Formula, Symmetry, Case, Theory, Theoretical energy band gap [eV]
As2Ni2Yb, I4/mmm, "+2% biaxial strain in (100), no Poisson relaxation", hybrid DFT (HSE06), 0.00